First-principles data

1. CsRb3Ir4Ta4O24 (space group P312): DFT-r2SCAN volumetric mass density 6.10 g/cm3, formation energy ΔE$_{cp}$ relative to the most competing phases 110 meV/atom, cohesive energy E$_{c}$ 5.46 eV/atom
2. monoclinic LaNiO$_{2}$(AsO$_{4}$) (space group P2$_{1}$/m): DFT-r2SCAN volumetric mass density 5.38 g/cm3, formation energy ΔE$_{cp}$ relative to the most competing phases 133 meV/atom, cohesive energy E$_{c}$ 5.07 eV/atom
3. Cu2HgSiSe2S2 (space group C2): DFT-r2SCAN volumetric mass density 5.77 g/cm3, formation energy ΔE$_{cp}$ relative to the most competing phases 21 meV/atom, cohesive energy E$_{c}$ 3.41 eV/atom
4. monoclinic Ca$_{2}$Ni$_{3}$O$_{8}$ (space group C2/m): r2SCAN+U volumetric mass density 4.44 g/cm3, formation energy ΔE$_{cp}$ relative to the most competing phases 29 meV/atom
5. orthorhombic LaRu$_{2}$RhB$_{2}$ (space group Pmma): DFT-r2SCAN volumetric mass density 9.51 g/cm3, formation energy ΔE$_{cp}$ relative to the most competing phases 28 meV/atom, cohesive energy E$_{c}$ 6.30 eV/atom, DOS at E$_{F}$ 0.51 per eV per atom
6. tetragonal Zn$_{3}$GeP$_{2}$Se$_{2}$ (space group I$\bar{4}$2d): r2SCAN+rVV10 volumetric mass density 4.83 g/cm3, formation energy ΔE$_{cp}$ relative to the most competing phases 17 meV/atom, cohesive energy E$_{c}$ 3.24 eV/atom
7. monoclinic RbTl$_{2}$LaS$_{3}$ (space group P2$_{1}$/m): r2SCAN+rVV10 volumetric mass density 5.34 g/cm3, cohesive energy E$_{c}$ 4.11 eV/atom
8. orthorhombic ordered Hg$_{0.5}$Zn$_{0.5}$Te (space group Ibam): r2SCAN+rVV10 volumetric mass density 7.25 g/cm3, formation energy ΔE$_{cp}$ relative to the most competing phases 57 meV/atom, cohesive energy E$_{c}$ 2.15 eV/atom
9. monoclinic Ag$_{2}$Ti$_{2}$VO$_{6}$(PO$_{4}$) (space group C2): r2SCAN+rVV10 volumetric mass density 4.81 g/cm3, formation energy ΔE$_{cp}$ relative to the most competing phases 28 meV/atom, cohesive energy E$_{c}$ 5.72 eV/atom
10. hexagonal TiNbAlB$_{6}$ (space group P$\bar{6}$m2): DFT-r2SCAN volumetric mass density 4.94 g/cm3, formation energy ΔE$_{cp}$ relative to the most competing phases 32 meV/atom, cohesive energy E$_{c}$ 6.39 eV/atom, DOS at E$_{F}$ 0.17 per eV per atom
11. monoclinic Cs$_{2}$GeTe$_{3}$ (space group C2/m): r2SCAN+rVV10 volumetric mass density 4.51 g/cm3, formation energy ΔE$_{cp}$ relative to the most competing phases 14 meV/atom, cohesive energy E$_{c}$ 2.98 eV/atom
12. monoclinic indium(III) tungstate (space group Pm): DFT-r2SCAN volumetric mass density 4.49 g/cm3, formation energy ΔE$_{cp}$ relative to the most competing phases 62 meV/atom, cohesive energy E$_{c}$ 5.81 eV/atom
13. cubic diarsenic trisulfide (space group Ia$\bar{3}$): r2SCAN+rVV10 volumetric mass density 3.36 g/cm3, cohesive energy E$_{c}$ 3.15 eV/atom; vs expt.: As2S3 (orpiment, P21/c): density 3.5 g/cm³; As2S3 (phase not stated): cohesive energy 3.32 eV per atom (heats of formation)
14. orthorhombic Zr$_{3}$CdO (space group Cmcm): DFT-r2SCAN volumetric mass density 7.34 g/cm3, formation energy ΔE$_{cp}$ relative to the most competing phases 26 meV/atom, DOS at E$_{F}$ 0.55 per eV per atom
15. L12 HfPt3 (space group Pm-3m): DFT-r2SCAN volumetric mass density 19.72 g/cm3, formation energy ΔE$_{cp}$ relative to the most competing phases -143 meV/atom, cohesive energy E$_{c}$ 7.00 eV/atom, DOS at E$_{F}$ 0.05 per eV per atom
16. monoclinic Ni$_{5}$Ge$_{3}$ (space group Cm): DFT-r2SCAN volumetric mass density 8.64 g/cm3, formation energy ΔE$_{cp}$ relative to the most competing phases 36 meV/atom, cohesive energy E$_{c}$ 4.60 eV/atom, DOS at E$_{F}$ 0.52 per eV per atom